Within r2SCAN meta-GGA, an O atom (bonded to 2 In and 1 Ga; 3.50 Å from the defect) at an O vacancy (charge 0; the missing O was bonded to 3 In; nearest metals In at 1.9 Å, In at 2.0 Å, In at 3.0 Å, Zn at 3.3 Å and In at 3.6 Å) in underdense amorphous InGaZnO₄ of density 4.75 g/cm³ (remark: such values missed their lab check; a learned potential made the glass) is found to have a ¹⁷O quadrupolar coupling constant C_Q of 4.52 MHz and an EFG asymmetry parameter η of 0.72.